First-principles data

formula; space group; system; functional; remark; result
CeYCo6B4; P6/mmm; +3% biaxial strain in the (0001) plane, other dimensions held; r²SCAN; -; "average DOS within approximately ±0.4 eV of the Fermi level 0.619 states/eV per atom; direction-averaged in-plane stress σ_ip (positive for tension) 13.35 GPa"
Ge4 Li9; P63/mmc, no. 194; -; PBEsol; -; average DOS within approximately ±0.4 eV of the Fermi level 0.203 states/eV per atom
ordered W0.25Mo0.75N; P2/m, no. 10; -; LDA (VWN); doubtful: the cells may differ in a second way, such as a distortion that only some of them made, so their differences needn't come from the stated change; average DOS within approximately ±0.4 eV of the Fermi level 0.474 states/eV per atom
Nb1 O8 Sn3; R-3m, no. 166; P = 2.5 GPa; PBE; doubtful: the average over energy may be far from the value at the Fermi level itself, and can even change the other way; average DOS within approximately ±0.4 eV of the Fermi level 0.230 states/eV per atom
C8 Ta1 Ti6 W1; P2/m, no. 10; uniaxial strain ε = -2.25% along [010]; PBEsol; -; "average DOS within approximately ±0.4 eV of the Fermi level 0.261 states/eV per atom; E(ε) − E(0) 8.305 meV per atom; uniaxial tensile stress (negative in compression) -11.91 GPa"
Ti2TaMoAl12; P4/mmm; +4.5% shear strain between [110] and [001]; r²SCAN; -; "average DOS within approximately ±0.4 eV of the Fermi level 0.286 states/eV per atom; E(ε) − E(0) 11.13 meV per atom; σ_shear 5.117 GPa"
C1 N3 Ti8; C222, no. 21; P = 12 GPa; PBE; -; average DOS within approximately ±0.4 eV of the Fermi level 0.494 states/eV per atom
Cd1 Mg1 Pb1 S5 Sn2; Amm2, no. 38; -; PBEsol; -; average DOS within approximately ±0.4 eV of the Fermi level 0.068 states/eV per atom